Calculations on the complex formed by a fluorine dopant on an oxygen site and a hafnium dopant on a silicon site in alpha-quartz silica (space group P3_221) (charge -1) with r2SCAN (remark: such values missed their lab check) yield an O 1s initial-state CLS (binding-energy scale, perfect-crystal reference) of one atom at a distance of 3.3 Å from the defect centre of -0.67 eV, a ΔEB(O 1s) relative to the perfect crystal (initial state, mean of 2 atoms 3.4 Å from the defect centre) of -0.82 eV, a Si 2p initial-state CLS (binding-energy scale, perfect-crystal reference) of one atom at a distance of 3.4 Å from the defect centre of -0.70 eV, an oxygen 1s initial-state core-level shift (CLS) in binding energy with respect to the pristine crystal, for the one atom with the lower value among 2 inequivalent types 3.5 Å from the center of the defect of -1.34 eV, an initial-state O 1s core-level shift (CLS, binding-energy scale) from pristine bulk for one atom in the shell 3.5 Å from the defect center, higher in value of the shell's 2 site classes of -1.19 eV and an O 1s initial-state CLS (binding-energy scale, perfect-crystal reference) of one atom at a distance of 3.6 Å from the defect centre of -0.85 eV.
Calculations on MoOCl4 adsorbed on the Mo/N-terminated (001) surface of β-Mo2N with detailed balance with unit sticking on rev-vdW-DF2 (remark: this method missed its lab check on binding energies; some starts fell apart, so it may be short-lived) yield a log10 of the desorption rate constant in s⁻¹ at 200 °C of -47.7, a log10 of the desorption rate constant in s⁻¹ at 300 °C of -36.2 and a log10 of the desorption rate constant in s⁻¹ at 400 °C of -28.1.
Calculations on the reaction Ni(dmap)2* → Ni(CH3N(CH3)CH2C(CH3)O)(dmap)* + H* on Ni-terminated δ-Ni2Si(100) (axes b < a < c) (dmap: 1-dimethylamino-2-propoxide) with harmonic transition-state theory on optB88-vdW//rev-vdW-DF2 (remark: the same calculation in rev-vdW-DF2 missed its lab check on barriers; the barrier may be too low, as DFT didn't follow the whole path) yield a log10 kf(200 °C) in s⁻¹ of 1.3, a log10 kf(300 °C) in s⁻¹ of 3.3, a log10 kf(400 °C) in s⁻¹ of 4.8, a log10 of the reverse rate coefficient in s⁻¹ per surface site at 300 °C, for unit coverages of the reacting species of -2.2 and a reactive sticking coefficient at 300 °C (log10) of 0.0.
Calculations on an O atom (bonded to 4 In; 3.68 Å from the defect) at an O vacancy (charge 0; the missing O was bonded to 3 In and 1 Ga; nearest metals In at 1.8 Å, Ga at 1.9 Å, In at 2.6 Å, In at 3.4 Å and In at 3.6 Å) in non-crystalline In–Ga–Zn oxide with [In]:[Ga]:[Zn] = 2:1:1 with LAK on r2SCAN geometries (remark: such values missed their lab check; a learned potential made the glass) yield a C_Q(¹⁷O) of -1.33 MHz.
Calculations on Ag on Zn's site in zinc-blende ZnSe (space group F-43m) with DD-RSH-CAM (remark: a further charge may be stable; this method missed its lab check) yield a most positive stable charge state of 0.00 e and a lower limit of the stable charge states of -1 e.
With harmonic transition-state theory on r2SCAN+rVV10//rev-vdW-DF2, we obtain for the reaction Ir(MeCp)(chd)* → Ir(cyclo[CH2CHCHCHCHCH])(MeCp)* + H* on Ir(211) (chd: 1,3-cyclohexadiene) (remark: the same calculation in rev-vdW-DF2 missed its lab check on barriers; a pose with a barely broken bond is lower; DFT didn't follow the whole path) a log10 of the reverse rate coefficient in s⁻¹ per surface site at 300 °C, for unit coverages of the reacting species of -9.5.
With LAK on r2SCAN geometries, we obtain for an O atom (bonded to 2 In, 1 Ga and 1 Zn at 1.98 to 2.20 Å) in non-crystalline In–Ga–Zn oxide with [In]:[Ga]:[Zn] = 3:1:1 (defect-free, quenched sample 1) (remark: such values missed their lab check; a learned potential made the glass) a C_Q(¹⁷O) of -1.43 MHz.
Calculations on the reaction [C2H3O2]* + Ta(NMe2)5 → NMe2* + [C2H3O2]Ta(NMe2)4* (Ta(NMe2)5 = pentakis(dimethylamido)tantalum) at a full inhibitor layer of acetic acid (bound by AcOH → C2H3O2* + ½ H2; 6.7 per nm²), less one molecule per cell, on Cu (111), bare (1.48 nm² cell) with rev-vdW-DF2//r2SCAN+rVV10 (remark: not checked against measurements; a product has no bond to the surface, and might desorb; a surface atom is drawn up, over an unknown barrier) yield a ΔE_rxn (separated reactants → adsorbed products) of -0.63 eV.
Calculations on (1-ethyl-1,4-cyclohexadiene)(ethylbenzene)ruthenium adsorbed on a full inhibitor layer of butanal (bound by butanal → C4H8O*; 0.9 per nm²) on amorphous Si3N4 film surface with NH2 and NH site densities of 4.3 and 4.3 nm⁻², respectively (1.16 nm² cell, gas at 10 Pa) with transition-state theory on HSE06-D3(BJ)//r2SCAN+rVV10 (remark: not checked against measurements; one patch of a glass that a learned potential made; the slab has a lower form; with estimated vibrations) yield a common logarithm of the fraction of sites occupied by the intact molecule at equilibrium at 250 °C, disregarding reactions of -4.7.
With r2SCAN + SOC + Boltzmann transport with a constant mean free path, we obtain for CaPdCd (space group Pnma) (r2SCAN structure, axes b < a < c) (remark: not checked against measurements) a three-axis average of the transverse orbital MR at a field-mean free path product of 100 T nm of 4.5 %, a three-axis average of the transverse orbital MR at a field-mean free path product of 1000 T nm of 82 %, a three-axis-averaged longitudinal orbital magnetoresistance at Bλ = 100 T·nm of 1.6 % and a three-axis-averaged longitudinal orbital magnetoresistance at Bλ = 1000 T·nm of 20 %.
With ωB97X-D3(BJ), we obtain for the reactant complex of the gas-phase ligand exchange Ir(acac)(CO)2 + AlCl3 → IrCl(CO)2 + Al(acac)Cl2 (singlet; acac: acetylacetonate) a r(Al–O) for the bond made in the reaction of 1.87 Å and an Al–O Mayer BO (bond made in the reaction) of 0.59.
Calculations on Au on Si's site next to interstitial H in diamond cubic Si (space group Fd-3m) (charge +1, spin 1/2, about C1 symmetry, nucleus: Si with 4 Si at 2.34 to 2.36 Å, 6.05 Å from the atom with the most spin) with HSE06 yield a Voronoi spin population of the atom of 0.037 electrons, an integrated s spin density inside the atomic PAW sphere of 0.002 electrons, a Np↑ − Np↓ in the atom's PAW sphere of 0.014 electrons and a d-projected spin magnetization within the atom's PAW sphere of 0.002 electrons.